Computed values

r²SCAN+rVV10 predicts that a Si dangling bond (backed by three O) near the interface of SiO2 on Si(001) (model 3) (3.6 Å into the amorphous SiO2 from interface 2, total charge 0, reaction: Si• + HF → Si-F + H) (remark: one path at one site in one model; the released atom ends up bonded, not free; not checked against measurements) has an energy of the initial state with respect to the neutral dangling bond plus free HF of -0.59 eV, a ΔETS vs. DB⁰ + HF(g) of 0.43 eV and a reaction energy at infinite separation of reactants and products of -1.10 eV.